Simulation summary

[LDA] PtSSe in P21/m: bulk modulus = 75 GPa
[SevenNet-l3i5 (machine-learned potential)] FeIr2Ni in P-6m2: bulk modulus = 326 GPa